We ran DFT (r2SCAN) on ScIrCoGe (space group F-43m) and found that its bulk modulus is 174 GPa.

We ran DFT (r2SCAN) on monoclinic In3Al5PAs7 (space group Pm) and found that its formation energy is -0.53 eV atom⁻¹.

We ran DFT (r2SCAN) on trigonal Ni3Cu6Sn2Bi (space group P3m1) and found that its average volume per atom is 14.1 Å³ per atom.

When trigonal BaAl2V2O8 (space group P-3) (at the lattice parameters of BaAl2Zr2O8) is calculated with PBEsol+U, the net magnetization is 0.15 μB/atom.

We ran DFT (r2SCAN) on stannite Cu2HgGeS4 (space group I-42m) (ε_biax = +2% in the (100) plane) and found that its calculated band gap is 0.25 eV. In the lab, unstrained Cu2HgGeS4 (high-temperature orthorhombic, Pmn21) shows a band gap of 1.6 eV.

When demicheleite-(Cl) (BiSCl) is calculated with DFT (LDA), the electron effective mass m* is 0.67 m_0.

We ran vdW-DF3-opt1 on tetragonal Ru2CuAl3 (space group P4/mmm) and found that its DOS near EF (about ±0.2 eV) is 0.337 states/eV per atom.

We ran DFT (r2SCAN) on trigonal AlGaN2 (space group P-3m1) and found that its calculated band gap is 2.30 eV.

When Ti3Sn (space group Pm-3m) (-2.4% biaxial strain in the (110) plane) is calculated with MS-B86bl, the DOS near EF (about ±0.2 eV) is 1.295 states/eV per atom, the strain energy is 16.97 meV atom⁻¹ and the half-trace of the in-plane stress tensor (compression negative) is -5.946 GPa.

We ran WC on Na2CdSiSe4 (space group I-42m) and found that its formation energy is -0.70 eV atom⁻¹.

When Cd3Zn5S6Te2 (space group P3m1) is calculated with r2SCAN+rVV10+SOC, the electron effective mass m* is 0.16 m_0.

When monoclinic Cu2HgGeS2Te2 (space group C2) is calculated with DFT (r2SCAN), the calculated density is 6.221 g/cm3, the average distance from each atom to its closest neighbor is 2.406 Å, the lattice parameter a is 12.53 Å, the b-axis lattice constant is 5.843 Å, the unit-cell edge length c is 5.847 Å and the interaxial angle β in the conventional cell is 116.1 °.